Within r2SCAN+rVV10 on rescaled PBEsol geometries, the solute W on the (0001) surface of Ru (P63/mmc) (unreconstructed, with the A step (close-packed, with a square microfacet), on the vicinal (01-19) surface with terraces 10.5 Å wide on average, between A and B steps in turn, one W per 8.1 Å of step, with W as an adatom on the terrace, in an hcp hollow) is found to have a W site moment, m(W) of 0.0 μB.